Simulation summary

| Formula | Symmetry | Case | Method | Remark | Result |
|---|---|---|---|---|---|
| stumpflite (PtSb) | - | - | RPBE | +0.71 eV on another face | adsorption energy of OH by RPBE 0.50 eV |
| AgPd5S8 | F-43m | (100) surface, another cut | r²SCAN | - | surface energy 0.61 J/m2 |
| Sn$_8$Ti$_{16}$O$_{47}$Te | Cm | - | r2SCANh | - | calculated band gap with spin-orbit coupling 1.37 eV; density 5.42 g/cm³; energy above competing phases 130 meV/atom |
| SnCdAg$_2$Se$_4$ | Pm | - | r2SCAN+rVV10 | - | volume 27.7 Å³/atom |
| PbMgCdO4 | P4122 | - | r²SCAN | - | volume 13.4 Å³/atom |
| CdInPS | R3m | - | G0W0@r2SCAN (with r2SCAN's spin-orbit coupling added) | - | calculated excess of the least direct gap over the band gap by G0W0 with spin-orbit coupling 0.00 eV |
| ZrSc$_4$N$_5$ | C2/m | - | r²SCAN | - | bulk modulus 223 GPa |
| ZnBeSi$_2$P$_4$ | I$\bar{4}$ | - | a search for surface states (r2SCAN) | may differ on a face or cut of like energy | calculated reach of empty surface states into the gap 0.71 eV; calculated reach of filled surface states into the gap 0.00 eV; calculated part of the gap that surface states fill 0.71 eV |
| Ir$_8$Cu$_8$Sr$_{15}$LiO$_{48}$ | P1 | - | r2SCAN+U | - | shear modulus 53 GPa; Young's modulus 139 GPa |
| chalcopyrite magnesium germanium diarsenide | - | - | HSE | - | calculated least direct gap 1.51 eV; calculated band gap with spin-orbit coupling 1.45 eV |
| MgCaSrP$_2$ | Cmc2$_1$ | Na dopant on a Ca site (NaCa) | the study of a defect (r2SCAN+rVV10, against HSE06's band edges) | - | defect's formation energy in mid-gap, under the growth that favours it 0.26 eV |
| double perovskite ReBa$_2$LiO$_6$ | - | - | r2SCAN+rVV10 | - | bulk modulus 100 GPa |